We ran r²SCAN+U on Mo2Si2O7 in P21/c and found that its volume is 11.7 Å³/atom.
When the (10-14) facet of ZrTaC2 in No. 166 is calculated with DFT (PBEsol), the E_surf is 1.78 J/m2.
We ran r2SCAN meta-GGA on the (11-1) facet of PtZn4 in No. 8 and found that its E_surf is 1.14 J/m2.
We ran r2SCAN meta-GGA on the (001) facet of Ti5SiSb2 in No. 140 and found that its E_surf is 1.60 J/m2.
We ran Boltzmann equation in PET-MAD, on a structure that the potential relaxed and DFT didn't on Ca2TeO5 in No. 33 (temperature: 300) and found that its average lattice thermal conductivity at 300 K from the Boltzmann transport equation with a machine-learned potential is 1.07 W m-1 K-1, its maximum directional lattice thermal conductivity κ_lat at T = 300 K (BTE with MLIP force constants) is 1.15 W m-1 K-1, its min. principal κ_L (300 K, BTE, MLIP) is 0.94 W m-1 K-1, its κ_L anisotropy (max/min) at 300 K from the phonon BTE with an ML potential is 1.23, its isotropic average of κ_l at 300 K in the absence of isotopic disorder (MLFF-based Boltzmann transport calculation) is 1.07 W m-1 K-1 and its MLIP-predicted mean relative line width of the phonon modes at 300 K from the Peierls-Boltzmann equation is 7.07 %.
We ran DFT (PBEsol) on the (001) facet of Nb2MoSe in No. 129 and found that its E_surf is 0.10 J/m2.
We ran r²SCAN+U on MnAl2O4 in Pnma (remark: without scattering by spins) and found that its lattice thermal conductivity along the a axis at 300 K from the Boltzmann transport equation with r2SCAN+U is 9.75 W m-1 K-1, its lattice thermal conductivity along the b axis at 300 K (BTE, r2SCAN+U) is 4.55 W m-1 K-1, its c-axis lattice thermal conductivity at 300 K from the Boltzmann transport equation with r2SCAN+U is 9.45 W m-1 K-1, its maximum directional κ_L at 300 K from the r2SCAN+U phonon Boltzmann transport equation is 9.75 W m-1 K-1 and its directionally averaged isotopically pure lattice thermal conductivity κ_lat at 300 K from the Boltzmann transport equation with r²SCAN+U is 7.95 W m-1 K-1.
We ran r²SCAN+rVV10 on Li4YMgP3 in No. 160 and found that its enthalpy of formation is -1.05 eV/atom.
We ran rev-vdW-DF2 on Rb4Sr3Bi(CO3)4SF3 in No. 25 and found that its volume is 17.4 Å³/atom.
We ran HSE06 hybrid DFT on rubidium disilicate (Rb2Si2O5) in No. 15 and found that its calculated bandgap is 6.42 eV.
We ran DFT-LDA on ZrTiS3 in No. 148 and found that its volume is 18.5 Å³/atom.
We ran r²SCAN+rVV10 on Cs2PtSe16 in No. 117 and found that its enthalpy of formation is -0.35 eV/atom.
When Li3UO3N in No. 44 is calculated with r2SCAN meta-GGA, the bulk modulus K is 90 GPa.
When Cs4Pd in No. 187 is calculated with r²SCAN+rVV10, from the Fermi surface, the ⟨ħω_p⟩ is 1.89 eV.
We ran HSE06 hybrid DFT on zinc silicate (Zn2SiO4) in No. 61 and found that its enthalpy of formation is -2.13 eV/atom. In the lab, Zn2SiO4 (R-3) shows a formation enthalpy of -1636.7 kJ/mol (298 K).
We ran r2SCAN meta-GGA on GaAl6Sb7 in No. 160 and found that its magnetization M is 0.00 Bohr magnetons per atom.
We ran r²SCAN+rVV10 on the (210) facet of zinc-blende indium antimonide and found that its E_surf is 0.66 J/m2.
We ran r²SCAN+rVV10 on GaB4N4 in No. 187 and found that its minimum plasma energy over polarizations is 0.12 eV, its ratio of the second-largest to the largest principal plasma energy is 1, its solar absorption efficiency of a flat surface is 42 %, its visible light transmission (VLT) at 10 nm film thickness is 90 %, its LSPR quality factor −ε′/ε″ (λ = 1550 nm) is 2.27 and its reflectance (1550 nm) is 63 %.
We ran r2SCAN meta-GGA on the (01-15) facet of LN-type zinc metatitanate and found that its E_surf is 1.22 J/m2.
We ran r2SCAN meta-GGA on Lu4Sc9Si2S11 in P-1 (wavelength: 555, thickness: 200) and found that its color coordinate a* is -3, its b* (yellowness/blueness) is -11, its C*_ab is 12, its solar absorption efficiency of a flat surface is 44 %, its visible light transmission (VLT) at 200 nm film thickness is 1 % and its width of the spectral range with hyperbolic behavior is 0.00 eV.
We ran r²SCAN+D4 on Hf3TeSe5 in No. 157 and found that its static relative permittivity is 32.1.
We ran r2SCAN meta-GGA on Cu2CdSnSe2S2 in C2 and found that its magnetization M is 0.00 Bohr magnetons per atom.
When the (011) facet of orthorhombic-I zirconium dioxide is calculated with r2SCAN meta-GGA, the E_surf is 1.39 J/m2. Experimentally, ZrO2 (amorphous) has a mean surface energy of 0.5 J/m² (surface in air, drop solution calorimetry).
When As3Te4 in No. 166 (start: r²SCAN) is calculated with G0W0@r²SCAN, the hot-electron lifetime at 2 eV (G0W0) is 6.9 fs, the single-shot GW inelastic MFP of excited electrons at 2 eV is 6.9 nm, the τ_h at 2 eV (G₀W₀) is 12.5 fs, the G0W0 hole inelastic mean free path at 2 eV is 12.7 nm and the single-shot GW inelastic MFP of excited electrons at 5 eV is 2.3 nm.